Si2AsP3O14 (space group P1, triclinic) | DFT-PBE (remark: doubtful: it includes the strain energy of another functional's geometry) | ΔE_mix vs. P21/c SiP2O7 and P21/c SiAs2O7 7.511 meV atom⁻¹